DFT results

ScAg7 [Fm-3m] by DFT-r2SCAN (remark: metallic, and in good metals electrons carry most of the heat) => B/G 2.79, speed of sound (longitudinal) 3.94 km s⁻¹, transverse acoustic velocity 1.94 km s⁻¹, average elastic wave velocity vm 2.18 km s⁻¹, θ_Debye 248 K, lower limit of lattice thermal conductivity 0.64 W/(m K)